Simulation summary

Within DFT (r2SCAN), a (201) slab of Sc4Sb3Se [Cmmm] (Sc4Sb3Se termination above Sc4Sb3Se) is found to have a work function of 3.83 eV. Within DFT (r2SCAN), a (111) slab of intermetallic TmAl2 [Fd-3m] (3 Al termination above Tm) is found to have a work function of 4.41 eV. Within DFT (r2SCAN), a (001) slab of uranium iron germanide U3Fe4Ge4 [Immm] (U termination above 2 Fe) is found to have a work function of 2.84 eV. A (111) slab of intermetallic Ho4NiGa12 [Im-3m] (3 Ga termination above Ho4Ga6) was studied in DFT (r2SCAN), where its work function equals 4.19 eV. Within DFT (r2SCAN), a (10-11) slab of 6H-barium ruthenium trioxide (Ba2O6 termination above Ru) is found to have a work function of 3.75 eV. A (111) slab of L21 Ni2MgSb (Mg termination above Ni) was studied in DFT (r2SCAN), where its work function equals 3.36 eV. The (01-12) surface of BaAg6F12 [R-3m] (ending in 2 F (out of AgF2) over Ag (out of AgF2) and 2 F) was studied in DFT (r2SCAN), where its work function equals 6.52 eV. Within DFT (r2SCAN), a (011) slab of tungsten molybdenum nickel boride WMoNiB2 [Imm2] (a half layer of Ni termination above WB) is found to have a work function of 4.71 eV. A (10-17) slab of tin iridium sulfide Sn3IrS8 [R-3m] (S (out of 3 S) termination above 2 S (out of 3 S), 2 Sn, S (out of 3 S) and S) was studied in r2SCAN+rVV10, where its work function equals 5.35 eV. Within DFT (r2SCAN), a (001) slab of strontium rhodium iridium oxide Sr2RhIrO6 [C2/m] (O termination above Rh) is found to have a work function of 5.75 eV. A (100) slab of intermetallic Mg8AgZn2 [C2/m] (a half layer of Mg termination above Mg and MgZn) was studied in DFT (r2SCAN), where its work function equals 3.74 eV. Within r2SCAN+rVV10, a (10-10) slab of Sc2SbTe [P6_3/mmc] (Te (out of Sc2Te) termination above 2 Sc (out of Sc2Te) and 2 Sb) is found to have a work function of 3.93 eV.